When the band of the bend of OH bonded to Si (the 2nd highest in wavenumber of 3 such; one mode per cell) at the reacting site after the step Mo(CO)6 → Mo(CO)5* + CO on alpha-cristobalite SiO2 (101) surface carrying 4.9 × 10¹⁴ single silanols/cm² (cell area 1.6 nm²) is calculated with rev-vdW-DF2 (remark: not checked against measurements; the product may have lower forms), the infrared intensity (per cell, field normal to the surface) is 25 km/mol.

When one Mg atom on free-standing monolayer 1H-TaS2 with one Ta vacancy (where it lands) is calculated with rev-vdW-DF2 (remark: the same calculation in r2SCAN+rVV10 missed its lab check), the distance from the sheet's mid-plane is 0.00 Å.

When an N atom (bonded to 2 C and Zr, and to Hf of the surface) of intact adsorbed Zr(NMe2)4 on amorphous HfO2 with 6.7 OH per nm² (coverage 0.84 per nm²) is calculated with r2SCAN ΔSCF on r2SCAN+rVV10 geometries (remark: not checked against measurements; one small patch, and a learned potential made the glass; at best metastable, as a reacted form is lower; a bond of the surface opens), the core-level N 1s binding-energy shift (relative to N bonded to 2 C and Zr in gaseous Zr(NMe2)4) is -0.03 eV, the initial-state part of the N 1s shift (relative to N bonded to 2 C and Zr in gaseous Zr(NMe2)4) is 0.80 eV and the final-state (screening) part of the N 1s shift (relative to N bonded to 2 C and Zr in gaseous Zr(NMe2)4) is -0.83 eV.

We ran rev-vdW-DF2 on the reaction 1.321 NbSi2(s) + NbF5(g) → 0.4643 Nb5Si3(s) + 5/4 SiF4(g) (remark: this method missed its lab check, putting depositions too far uphill) and found that its electronic reaction energy is -1.81 eV, its reaction free energy with each gas at 1 bar (200 °C) is -1.79 eV, its reaction free energy with each gas at 1 bar (300 °C) is -1.79 eV and its reaction free energy with each gas at 1 bar (400 °C) is -1.80 eV.

We ran r2SCAN-D4//PBE0-D3(BJ) on the gas-phase reaction TiCl3(NHEt) → TiHCl3 + HN=CHMe (remark: not checked against measurements; the saddle lies below the separated products) and found that its activation enthalpy at 298 K (one step) is 185.1 kJ/mol.

We ran HSE06 on r2SCAN+rVV10 geometries on an isolated slab with 3 metal-atom layers built from bulk antipolar Pbca Hf0.5Zr0.5O2 in the (201) orientation (indices in the a, b, c = 10.0, 5.2, 5.1 Å setting, Hf/Zr alternating plane by plane, adsorbate-free) (remark: not checked against measurements) and found that its energy of the crystal that it was cut from relative to the bulk monoclinic (P21/c) phase is 55.4 meV per cation.

We ran a collision-limit estimate on PBE0-D3(BJ) on the gas-phase reaction Co(CO)2(NO)(PEt3) → Co(CO)2(NO) + PEt3 (remark: not checked against measurements; the functionals disagree widely) and found that its log10 of an upper bound on the high-pressure rate constant in s⁻¹ (200 °C) is -0.5, its log10 of an upper bound on the high-pressure rate constant in s⁻¹ (300 °C) is 3.2 and its log10 of an upper bound on the high-pressure rate constant in s⁻¹ (400 °C) is 5.7.

We ran LDA on Si-doped polar orthorhombic HfO2 (Pca2₁) with Si on 6.25% of cation sites (-3% biaxially strained (001) film, disorder represented by a single Hf30Si2O64 SQS, concerted polarization flip, polar and spacer layers exchanging roles) (remark: not checked against measurements) and found that its switching barrier is 74.3 meV per formula unit, its energy of the reversed state relative to the start, with the dopants left in place is 0.0 meV per formula unit and its spontaneous polarization (half the charge switched along c) is 58.1 μC/cm².